Compound & Space group & Case & Method & Result & measured \\
\hline
monoclinic ordered Ga₀.₅Al₀.₅N & Cm, monoclinic & V_Ga⁰ (site 1 of 3), 36-atom supercell, referenced to the pure elements & GGA-PBEsol & defect formation energy 7.7 eV & - \\
trigonal Mo₂Nb(101̄0) surface & P3̄m1, trigonal & slab thickness = 15.5 Å & r²SCAN & average nearest-neighbour interatomic distance 2.663 angstrom; slab thickness between the outermost nuclei 13.92 angstrom; min. internuclear distance 2.521 angstrom & - \\
HfO₂ (hafnia) & - & (001)-oriented film, about 8 Å thick, with selenium in place of the outermost oxygen & HSE & E_vac − E_CBM 4.5 eV & - \\
orthorhombic HInO₂(100) surface & Pmn2₁, orthorhombic & slab thickness = 8.2 Å & HSE06@PBE & ionization energy 7.6 eV & - \\
ThCr2Si2-type Ru₂BaAs₂ & I4/mmm, tetragonal & Ge_As, 1 out of 10 & GGA-PBEsol & DOS near E_F (about ±0.4 eV) 0.416 states/eV per atom & - \\
monoclinic LiSbSe₂(010) surface & Cm, monoclinic & slab thickness = 5.6 Å & PET-MAD-S 1.6 (machine-learned potential) & surface formation energy 0.1 J m⁻² & - \\
rhombohedral Pt₃Sr₂O₈ & R3̄m, rhombohedral & - & GGA-PBE & volume 15 Å³/atom & - \\
MnVO3 & R3c & - & LAK & theoretical energy band gap 0.1 eV & - \\
TiN & P63/mmc & (10-10) surface, 10.1 Å film & GGA-PBE & workfunction 3.1 eV & TiN (Fm-3m): work function 3.74 eV \\
rhombohedral GaAlY₂O₆ & R3, rhombohedral & - & r²SCAN & heat of formation -3.3 eV atom⁻¹ & - \\
TaW3 & Fm-3m & (110) surface, 9.0 Å film & LDA & workfunction 5.0 eV & - \\
monoclinic SnSi₃Ge₂N₈ & Pm, monoclinic & - & PET-OMat-S+D3(BJ) (machine-learned potential) & bulk elastic modulus 150 GPa & - \\